Compound; Symmetry; Functional; CBM effective mass [mₑ]
CdMg₄O₅; I4̄m2, No. 119; GGA-PBEsol; 0.34
Cs₂KRbAu₄Se₄; Imm2, No. 44; GGA-PBEsol; 0.37